crystal, space group, system, theory, remark, result
Sc4AuSe3, P2/c, -, vdW-DF2, -, N(E) within ~0.4 eV of E_F 0.615 states/eV per atom
Cd2HgZn2Se5, R3m, "(11-20) surface, 8.3 Å film", DFT-LDA, -, E_vac − E_CBM 4.51 eV
Hg2ZnCdS4, #8, -, GGA-PBEsol, -, Hg–neighbour distance averaged over the 4 closest atoms 2.544 Å
Hf2Pt3Pd, -, "thin film exposing the (110) face, about 7 Å thick, with Au for the outermost Pd", GGA-PBEsol, doubtful, N(E) within ~0.2 eV of E_F 0.491 states/eV per atom
Y6RhZn5(010) slab, #65, 7.4 Å film, HISS, -, N(E) within ~0.2 eV of E_F 0.653 states/eV per atom
CdInPS(11-20) slab, #160, 8.3 Å film, TASK, -, ionization potential 5.89 eV
Ru2CoPtAl4, #65, "neutral V(Co), 32-atom cell, from the pure elements", BEEF-vdW, doubtful: it includes the strain energy of another functional's geometry, ΔE_f 1.34 eV
Zn2SiGeP4, #82, -, AK13, -, "orientationally averaged electronic relative permittivity ε_r,∞ 8.714; directionally averaged long-wavelength refractive index 2.952"
HfTi5Rh8In2, #10, -, HSE, -, calculated energy gap 0.00 eV
Fe2Si(101) slab, #123, 10.5 Å film, GGA-PBEsol, -, N(E) within ~0.2 eV of E_F 0.767 states/eV per atom; spin polarization near the Fermi level -0.73 %; largest on-site spin moment 2.628 μB
Ca2Al2O5, Ima2, "Au substituting for Al (6-fold site), 1 in 8", HSE, -, calculated largest E_g near the Fermi energy 3.766 eV; calculated HOMO-LUMO gap 3.766 eV
Pd2Cu4Ag, #8, -, GGA-PBEsol, -, "N(E) within ~0.4 eV of E_F 0.319 states/eV per atom; E_mix (ref. Pd2Ag5 and Pd2Cu5, both C2/m) 35.88 meV atom⁻¹"
PbGe3O8, P2, -, GGA-PBEsol, doubtful, total (electronic + ionic) dielectric constant 18.8
In2AlAs3, #164, -, GGA-PBEsol, -, incompressibility 76 GPa
NiSiP2, P3m1, "(11-20) surface, 5.2 Å film", PBEsol+DMFT, -, largest local d moment surviving at long times in the paramagnet 0.174 μB; largest instantaneous d-electron local moment 0.997 μB; mass enhancement factor 1.265
BaLa2Se3(10-10) slab, #164, 7.5 Å film, HSE12, doubtful: it includes the strain energy of another functional's geometry, surface energy σ 1.09 J m⁻²